Calculated properties

Q: What does r2SCAN-D4//ωB97X-D3(BJ) give for the gas-phase abstraction Rh(cod)Cp + Br → Rh(cyclo[CH2CH2CHCHCH2CHCHCH])Cp + HBr (cod: 1,5-cyclooctadiene) (remark: the same calculation in ωB97M-V missed its lab check on transition metals' reaction enthalpies)?
A: The enthalpy change from reactants to products at 298 K is -13.1 kJ mol⁻¹.

Q: What does ωB97M-V//ωB97X-D3(BJ) give for the gas-phase protolysis AlH(CH3)2 + CH3CH(CH3)OH → Al(CH3CH(CH3)O)(CH3)2 + H2?
A: The enthalpy change from reactants to products at 298 K is -133.2 kJ mol⁻¹, the molar Gibbs energy change on reaction at 100 °C and a pressure of 1 bar is -116.1 kJ mol⁻¹, the molar Gibbs energy change on reaction at 200 °C and a pressure of 1 bar is -110.9 kJ mol⁻¹, the molar Gibbs energy change on reaction at 300 °C and a pressure of 1 bar is -105.9 kJ mol⁻¹ and the molar Gibbs energy change on reaction at 400 °C and a pressure of 1 bar is -101.0 kJ mol⁻¹.

Task: estimate the PW6B95-D3(BJ)//ωB97X-D3(BJ) result for the gas-phase protolysis Mo(CH2CHCH2)Cp(CO)2 + CH3CH(CH3)OH → Mo(CH3CH(CH3)O)Cp(CO)2 + CH3CHCH2 (remark: the same calculation in ωB97M-V missed its lab check on transition metals' reaction enthalpies).
Answer: enthalpy change from reactants to products at 298 K 47.4 kJ mol⁻¹

Task: estimate the PBE0-D3(BJ)//ωB97X-D3(BJ) result for the gas-phase protolysis Co(Me-amd)2 + HI → Co(Me-amd)I + HMe-amd (HMe-amd: N,N'-dimethylacetamidine, Me-amd: N,N'-dimethylacetamidinate) (remark: the same calculation in ωB97M-V missed its lab check on transition metals' reaction enthalpies).
Answer: enthalpy change from reactants to products at 298 K -58.3 kJ mol⁻¹

Task: estimate the r2SCAN-D4//ωB97X-D3(BJ) result for the vapor-phase protolysis WOF4 + (CH3)3CNH2 -> WO((CH3)3CNH)F3 + HF (remark: the same calculation in ωB97M-V missed its lab check on transition metals' reaction enthalpies).
Answer: enthalpy change from reactants to products at 298 K 31.3 kJ mol⁻¹

Task: estimate the PBE0-D3(BJ)//ωB97X-D3(BJ) result for the gas-phase protolysis TaH3Cp2 + PH3 → TaH2(PH2)Cp2 + H2 (remark: the same calculation in ωB97M-V missed its lab check on transition metals' reaction enthalpies).
Answer: enthalpy change from reactants to products at 298 K -23.8 kJ mol⁻¹

Q: What does PBE0-D3(BJ)//ωB97X-D3(BJ) give for the gas-phase ligand exchange Rh(CH2CHCH2)3 + Al(N(CH3)2)3 → Rh(CH2CHCH2)2(N(CH3)2) + Al(CH2CHCH2)(N(CH3)2)2 (remark: not checked against measurements)?
A: The enthalpy change from reactants to products at 298 K is 149.4 kJ mol⁻¹.

Task: estimate the PW6B95-D3(BJ)//ωB97X-D3(BJ) result for the gas-phase oxidative addition MoCl4 + SiHCl3 → MoH(SiCl3)Cl4 (remark: the same calculation in ωB97M-V missed its lab check on transition metals' reaction enthalpies).
Answer: enthalpy change from reactants to products at 298 K 126.6 kJ mol⁻¹

Task: estimate the ωB97M-V//ωB97X-D3(BJ) result for the gas-phase ligand-exchange reaction WH3Br2 + AlH3 → WH4Br + AlH2Br (remark: not checked against measurements; strong spin-orbit coupling is left out).
Answer: enthalpy change from reactants to products at 298 K -6.9 kJ mol⁻¹, molar Gibbs energy change on reaction at 100 °C and a pressure of 1 bar -14.4 kJ mol⁻¹, molar Gibbs energy change on reaction at 200 °C and a pressure of 1 bar -16.7 kJ mol⁻¹, molar Gibbs energy change on reaction at 300 °C and a pressure of 1 bar -19.2 kJ mol⁻¹ and molar Gibbs energy change on reaction at 400 °C and a pressure of 1 bar -21.7 kJ mol⁻¹

Task: estimate the PBE0-D3(BJ)//ωB97X-D3(BJ) result for the gas-phase protolysis AlF3 + (CH3)3CNH2 → Al((CH3)3CNH)F2 + HF.
Answer: enthalpy change from reactants to products at 298 K 72.4 kJ mol⁻¹

Task: estimate the ωB97M-V//ωB97X-D3(BJ) result for the gas-phase ligand-exchange reaction RuF5 + AlI3 → RuF4I + AlFI2 (remark: not checked against measurements).
Answer: enthalpy change from reactants to products at 298 K -148.7 kJ mol⁻¹, molar Gibbs energy change on reaction at 100 °C and a pressure of 1 bar -153.3 kJ mol⁻¹, molar Gibbs energy change on reaction at 200 °C and a pressure of 1 bar -154.8 kJ mol⁻¹, molar Gibbs energy change on reaction at 300 °C and a pressure of 1 bar -156.4 kJ mol⁻¹ and molar Gibbs energy change on reaction at 400 °C and a pressure of 1 bar -158.1 kJ mol⁻¹

Task: estimate the r2SCAN-D4//ωB97X-D3(BJ) result for Ta(CH3)3Cl2 + Si2H6 → Ta(SiH3)(CH3)2Cl2 + SiH3CH3 (silylation, gas phase) (remark: not checked against measurements).
Answer: enthalpy change from reactants to products at 298 K 0.1 kJ mol⁻¹

Task: estimate the PW6B95-D3(BJ)//ωB97X-D3(BJ) result for the gas-phase ligand exchange Ta(N(CH3)2)5 + Al(CH3)3 → Ta(N(CH3)2)4(CH3) + Al(N(CH3)2)(CH3)2 (remark: not checked against measurements).
Answer: enthalpy change from reactants to products at 298 K -1.4 kJ mol⁻¹

Task: estimate the CCSD(T)//ωB97X-D3(BJ) result for the gas-phase ligand-exchange reaction IrF6 + In(CH3)3 → Ir(CH3)F5 + In(CH3)2F (remark: not checked against measurements; strong spin-orbit coupling is left out).
Answer: enthalpy change from reactants to products at 298 K -130.3 kJ mol⁻¹

Task: estimate the CCSD(T)//ωB97X-D3(BJ) result for the gas-phase ligand exchange PtH(CH3)(CO)2 + AlH3 → PtH2(CO)2 + AlH2(CH3) (remark: not checked against measurements).
Answer: enthalpy change from reactants to products at 298 K -47.2 kJ mol⁻¹

Task: estimate the r2SCAN-D4//ωB97X-D3(BJ) result for the formation of Ta(SiHBrCl)Br4 from TaBr5 and SiHCl via gas-phase insertion (remark: the same calculation in ωB97M-V missed its lab check on transition metals' reaction enthalpies; the bond is only partly broken in the product).
Answer: enthalpy change from reactants to products at 298 K -183.7 kJ mol⁻¹

Task: estimate the r2SCAN-D4//ωB97X-D3(BJ) result for the gas-phase protolysis SiH(CH3)3 + HBr → SiBr(CH3)3 + H2.
Answer: enthalpy change from reactants to products at 298 K -103.5 kJ mol⁻¹

Q: What does PW6B95-D3(BJ)//ωB97X-D3(BJ) give for the gas-phase ligand exchange Ta((CH3)3CN)(N(CH3)2)3 + SiH2I2 → Ta((CH3)3CN)(N(CH3)2)2I + SiH2IN(CH3)2 (remark: not checked against measurements)?
A: The enthalpy change from reactants to products at 298 K is -82.5 kJ mol⁻¹.

Q: What does PBE0-D3(BJ)//ωB97X-D3(BJ) give for the gas-phase abstraction Al(CH3CH(CH3)O)(CH3)2 + F → Al(CH3C(CH3)O)(CH3)2 + HF?
A: The enthalpy change from reactants to products at 298 K is -182.0 kJ mol⁻¹.

Q: What does PW6B95-D3(BJ)//ωB97X-D3(BJ) give for the gas-phase protolysis Pt(MeCp)(CH3)3 + CH3C(O)OH → Pt(CH3C(O)O)(CH3)3 + MeCpH (MeCpH: 1-methylcyclopentadiene) (remark: the same calculation in ωB97M-V missed its lab check on transition metals' reaction enthalpies)?
A: The enthalpy change from reactants to products at 298 K is 52.9 kJ mol⁻¹.

Q: What does PW6B95-D3(BJ)//ωB97X-D3(BJ) give for the gas-phase ligand-exchange reaction MoOCl4 + In(CH3)3 → MoO(CH3)Cl3 + In(CH3)2Cl (remark: not checked against measurements)?
A: The enthalpy change from reactants to products at 298 K is -75.1 kJ mol⁻¹.

Task: estimate the r2SCAN-D4//ωB97X-D3(BJ) result for the gas-phase ligand exchange via proton transfer InF3 + HN(CH3)2 → In(N(CH3)2)F2 + HF.
Answer: enthalpy change from reactants to products at 298 K 32.6 kJ mol⁻¹

Q: What does ωB97M-V//ωB97X-D3(BJ) give for the gas-phase ligand-exchange reaction TaF5 + In(CH3)3 → Ta(CH3)F4 + In(CH3)2F (remark: not checked against measurements)?
A: The enthalpy change from reactants to products at 298 K is 45.5 kJ mol⁻¹, the molar Gibbs energy change on reaction at 100 °C and a pressure of 1 bar is 42.8 kJ mol⁻¹, the molar Gibbs energy change on reaction at 200 °C and a pressure of 1 bar is 42.0 kJ mol⁻¹, the molar Gibbs energy change on reaction at 300 °C and a pressure of 1 bar is 41.1 kJ mol⁻¹ and the molar Gibbs energy change on reaction at 400 °C and a pressure of 1 bar is 40.2 kJ mol⁻¹.

Q: What does CCSD(T)//ωB97X-D3(BJ) give for ReCl5 + SiH4 → Re(SiH3)Cl4 + HCl (silylation, gas phase) (remark: not checked against measurements; strong spin-orbit coupling is left out)?
A: The enthalpy change from reactants to products at 298 K is 24.9 kJ mol⁻¹.